GaTaO4 (space group F-43m) | r2SCAN | shear modulus (Hill average) 19.11 GPa | Young's modulus (Hill average) 53.85 GPa | Poisson's ratio (Hill average) 0.409 | longitudinal speed of sound in a polycrystal 5.961 km/s | transverse speed of sound in a polycrystal 2.340 km/s
Hf2TiRu3Al6 (space group Imm2, no. 44) | PBEsol | shear modulus (Hill average) 43.35 GPa | Young's modulus (Hill average) 119.6 GPa | highest zone-centre vibration of the computed cell 378.4 cm⁻¹ | energy of mixing from TiRuAl2 and HfRuAl2 in the F-43m structure -1.149 meV/atom | Poisson's ratio (Hill average) 0.380 | longitudinal speed of sound in a polycrystal 5.286 km/s